First-principles data

cubic Co₃AlC in Pm-3m (at the lattice parameters of Co₃SnC) was studied in DFT (PBEsol), where its net magnetic moment μ equals 0.00 μB/atom.

Within hybrid DFT (HSE06), a sheet of CuF2 (on the lattice of AgF2) is found to have a net magnetic moment μ of 0.33 μB/atom.